With RPBE at r²SCAN's lattice, we obtain for the tin–nitrogen complex (Sn_Si–Nᵢ) in diamond cubic Si [Fd3̄m] (charge -1, Cs symmetry) a mean distance from N to 3 Si neighbours (for the defect's N, 64-site cell, one k-point) of 1.761 Å.